First-principles data

Q: What does GGA-PBEsol give for trigonal SnGe4Si(11-20) in P3m1 (slab thickness 4.1 Å, H-passivated)?
A: The ionisation energy is 4.93 eV.

Q: What does vdW-DF give for orthorhombic ScNbSi2(010) in Pmn21 (13.9 Å thick)?
A: The ionisation energy is 1.95 eV.